DFT results

Crystal  Case  Theory  Remark  Result
hydroxylated monoclinic HfO2 (-111) facet with 2.3 terminal OH and 2.3 μ-OH groups per nm²  Hf atom (in C4H11HfN2; bonded to 2 N and C, and to 2 O of the surface) of the adsorbed product of the step O-Hf(NMe2)3* → O-Hf(NMe2)(NMeCH2)* + HNMe2 (earlier: Hf(NMe2)4 binds at O-H and loses NMe2 as HNMe2), θ = 0.76 nm⁻²  r2SCAN+rVV10  the product may have lower forms  shortest Hf–N bond length 2.15 angstrom; longest Hf–N bond length 2.16 angstrom; bonded Hf–C distance 2.22 angstrom; minimum Hf–O bond distance to the substrate 1.92 angstrom; longest Hf–O(surf) bond length 2.05 angstrom; vertical position with respect to the top non-H surface atom prior to adsorption 0.7 angstrom
clean Si-Co-Si trilayer-terminated CoSi2(111)  Hf atom (bonded to 4 N, and to 3 Co of the surface) of intact adsorbed Hf(NEtMe)4, θ = 0.91 nm⁻²  r2SCAN+rVV10  -  shortest Hf–N bond length 2.09 angstrom; longest Hf–N bond length 2.31 angstrom; minimum Hf–Co bond distance to the substrate 3.23 angstrom; longest Hf–Co(surf) bond length 3.29 angstrom; vertical position with respect to the top non-H surface atom prior to adsorption 1.9 angstrom
a-InGaZnO4 (6.9 OH/nm²)  Hf atom (in C6H18HfN3; bonded to 3 N, and to 2 O of the surface) of the adsorbed product of the step O-H* + Hf(NMe2)4 → O-Hf(NMe2)3* + HNMe2, θ = 0.86 nm⁻²  r2SCAN+rVV10  one small patch, and a learned potential made the glass; the surface is metastable, as it has a lower form; the product may have lower forms  shortest Hf–N bond length 2.05 angstrom; longest Hf–N bond length 2.28 angstrom; minimum Hf–O bond distance to the substrate 1.91 angstrom; longest Hf–O(surf) bond length 2.21 angstrom; vertical position with respect to the top non-H surface atom prior to adsorption 0.6 angstrom
(101)-oriented α-cristobalite SiO2 with a single-silanol surface concentration of 4.9 × 10¹⁴ cm⁻²  Hf atom (in C16H41HfN4; bonded to 4 N, and to O of the surface) of reacted Hf(NEt2)4 (turned into C16H41HfN4 (with H from the slab, on O)), θ = 0.61 nm⁻²  r2SCAN+rVV10  other products may be lower  shortest Hf–N bond length 2.03 angstrom; longest Hf–N bond length 2.45 angstrom; r(Hf_ads–O_surf) 2.12 angstrom; vertical position with respect to the top non-H surface atom prior to adsorption 2.3 angstrom
bare TiN(100) surface  Hf atom (bonded to 4 N, and to N of the surface) of intact adsorbed Hf(NMe2)4, θ = 0.86 nm⁻²  r2SCAN+rVV10  -  shortest Hf–N bond length 2.10 angstrom; longest Hf–N bond length 2.20 angstrom; r(Hf_ads–N_surf) 2.29 angstrom; vertical position with respect to the top non-H surface atom prior to adsorption 2.4 angstrom
β-Si3N4(10-10) with 4.5 NH2 and 4.5 NH per nm²  Hf atom (in C6H18HfN3; bonded to 3 N, and to 2 N of the surface) of the adsorbed product of the step N-H* + Hf(NMe2)4 → N-Hf(NMe2)3* + HNMe2, coverage 0.76 per nm²  r2SCAN+rVV10  the product may have lower forms  shortest Hf–N bond length 2.04 angstrom; longest Hf–N bond length 2.08 angstrom; minimum Hf–N bond distance to the substrate 2.13 angstrom; longest Hf–N(surf) bond length 2.37 angstrom; vertical position with respect to the top non-H surface atom prior to adsorption 1.3 angstrom